Task: estimate the SevenNet-0 (machine-learned potential) result for Heusler TaCo2Al (remark: without LO-TO splitting).
Answer: highest phonon wavenumber at q = 0 (without LO–TO splitting) 228 cm-1